As measured, ZnSO4·7H2O (P212121) has a formation enthalpy of -3077 kJ/mol for ZnSO4(H2O)7 (orthorhombic). r²SCAN predicts that goslarite (ZnSO4·7H2O) has a ΔE_f of -1.18 eV atom⁻¹. PBE0 predicts that monoclinic LaVO4 has a ΔE_f of -3.17 eV atom⁻¹. PET-OMATPES (a learned potential that was trained on r2SCAN), at its own relaxed structure and not DFT's gives full-Heusler Ni2VSn a ΔE_f of -0.12 eV atom⁻¹. vdW-DF-cx gives RbPb2Cl5 (P2_1/c, No. 14) a ΔE_f of -1.54 eV atom⁻¹. PBE0 predicts that KZn4(BO3)3 (P2/c, No. 13) has a ΔE_f of -2.07 eV atom⁻¹. When Mg2Pb (Fm-3m) is measured, the formation enthalpy is -52.72 kJ/mol. RPBE predicts that antifluorite Mg2Pb has a ΔE_f of -0.05 eV atom⁻¹. r²SCAN gives Zn2MoO4(TeO3) (P2_1, No. 4) a ΔE_f of -1.70 eV atom⁻¹. Experimentally, Cr3C2 (Pnma) has a formation enthalpy of -21.008 kcal/mol (298 K). PET-OMATPES (a learned potential that was trained on r2SCAN), at its own relaxed structure and not DFT's gives tongbaite (Cr3C2) a ΔE_f of -0.13 eV atom⁻¹.